Compound & Symmetry & Case & experiment & Theory & Result \\
\hline
ordered Sr0.5Ca0.5NbB4 & Immm, no. 71 & - & - & DFT-HSE06 & V/N 11 Å³ per atom \\
ferroelectric LiTaO3 & R3c, no. 161 & -1.5% uniaxial strain along [0001] & unstrained LiTaO3 (R3c): thermal conductivity = 4.2 W/(m K) (single crystal); unstrained LiTaO3 (trigonal, R3c): thermal conductivity = 4.4 W/(m K) & PET-OMat-S (machine-learned potential) & lowest Γ-point phonon frequency excluding acoustic modes (imaginary reported as negative) 133.5 1/cm; κl,avg (300 K) 6.036 W/m-K; κL (⊥ c, 300 K) 5.463 W/m-K; c-axis lattice thermal conductivity at room temperature 7.184 W/m-K; direction-averaged lattice contribution to the thermal conductivity at room temperature with every element isotopically pure 6.049 W/m-K \\
La2Sc & Cmcm, no. 63 & - & - & SG4 & V/N 31 Å³ per atom \\
Cs3AgMoWO8 & P3m1, no. 156 & on the lattice of Cs3NaMoWO8 & - & DFT-HSE06 & lowest Γ-point phonon frequency excluding acoustic modes (imaginary reported as negative) 29.87 1/cm \\